First-principles data

crystal  space group  system  functional  result
Li6NiZn2Si3  No. 44  -  PBEsol  formation enthalpy -0.3 eV/atom
AgHg2Te2I  Imm2  -  r2SCAN with spin-orbit coupling  CBM Rashba splitting parameter calculated with r²SCAN 1.07 eV Å; fraction of the CBM spin texture along a single axis (r2SCAN) 59 %; overall proportion of CBM spin polarization along one axis from r2SCAN 59 %; valence-band-edge valley splitting calculated with r²SCAN 0.000 meV
Cs2ZrSCl4  P4mm  -  r²SCAN  static k value 13
SrThCu2Sn2  P-3m1  -  r²SCAN  V/N 25 Å3/atom
Hg3AsS4Cl  P63mc  -  r²SCAN  pressure coefficient of the mean refractive index 71.86 10⁻³ per GPa; largest stress-optical coefficient 30.93 per TPa; maximum acousto-optic figure of merit M2 for longitudinal waves 480.16 10⁻¹⁵ s³/kg; highest value of the Brillouin figure n⁷p²/(ρv) 2277.8 10⁻⁹ m² s/kg
Sc2TcBe  No. 225  -  a learned potential, on a structure that the potential relaxed and DFT didn't  mean atomic volume of the structure optimised with a machine-learned potential and not with DFT 16.39 Å3/atom; ΔEf with both energy and relaxation from an ML potential instead of DFT -0.104 eV/atom; energy relative to competing phases from a machine-learning potential, on a geometry optimized with the potential but not with DFT 104 meV/atom
YP12I3  No. 2  start: r²SCAN  G₀W₀@r2SCAN  smallest vertical quasi-particle gap at the G₀W₀ level with an r²SCAN reference 1.01 eV; difference between the direct and fundamental band gaps (G0W0 from r2SCAN) 0.00 eV
MgGeAs2  No. 122  -  PBE  V/N 26 Å3/atom